Simulation summary

Q: What does PBE+U give for Gd2AlGe3 [Pnma]?
A: The ΔHf is -0.63 eV/atom.

In the lab, Cu (Fm-3m) shows a bulk modulus of 137.8 GPa.
Task: estimate the PBEsol result for Cu (copper).
Answer: bulk elastic modulus 166 GPa

Q: What does PBE give for Cd2 Ge2 Y1 [P-3m1, trigonal]?
A: The calculated density is 6.430 g/cm^3, the average nearest-neighbour interatomic distance is 2.785 Å, the lattice constant a is 4.443 Å, the c-axis length is 6.934 Å and the avg. NN distance at the Cd site (4 neighbors) is 2.775 Å.

Q: What does MACE-MPA-0 (machine-learned potential) give for Ag1 Ce2 Li3 [R-3m, rhombohedral] (remark: without LO-TO splitting)?
A: The highest-frequency Γ mode without LO–TO splitting is 402 1/cm.

Q: What does HSE06@PBE give for ordered ZnS0.5Se0.5 [P3m1, trigonal] (+2% [11-20] uniaxial strain, lateral dimensions fixed)?
A: The calculated minimum direct energy gap is 2.283 eV.

Task: estimate the PBE result for Ge2 In1 Sb3 Se4 Te4 [Cm, monoclinic] (using the Ge2BiSb3Te4Se4 cell parameters).
Answer: calculated band-gap energy 0.00 eV

Measurements on HfSiO4 (phase not stated) find an electronic permittivity of 3.8.
Q: What does r2SCAN give for HfSiO4 (hafnium orthosilicate) [P-6m2, hexagonal]?
A: The mean high-frequency relative permittivity is 2.161, the directionally averaged long-wavelength refractive index is 1.470 and the optical birefringence (extraordinary minus ordinary) is 0.007.

Q: What does PBEsol give for Al8 Cu1 Rh2 Ti1 [Cmmm, orthorhombic] (uniaxially strained by +3% along [001])?
A: The electronic density of states near the Fermi level (within about 0.4 eV) is 0.391 states/eV per atom.

Task: estimate the PBEsol result for a sheet of ordered Sn0.5Ge0.5Se2 (remark: doubtful: the gap is so narrow that the bands may be inverted).
Answer: orientationally averaged effective hole mass (harmonic average) 0.339 m₀

Q: What does PBE give for ordered Y3Ta0.5Nb0.5O7 [C2/m, monoclinic] ((010)-plane biaxial strain: -1.5%)?
A: The lattice constant a is 10.38 Å, the cell parameter along the b axis is 7.545 Å, the c-axis length is 7.396 Å, the calculated density is 5.913 g/cm^3, the average nearest-neighbour interatomic distance is 2.098 Å and the distance from yttrium to the closest atom in its first coordination shell is 2.207 Å.

Task: estimate the HSE06@PBE result for Cd1 O3 Zn2 [Cmc21, orthorhombic].
Answer: calculated band-gap energy 1.75 eV

Q: What does HSE06 give for Mo2 O11 Ta1 V1 [R3m, rhombohedral] (using the TaNbMo2O11 cell parameters)?
A: The calculated band-gap energy is 2.42 eV.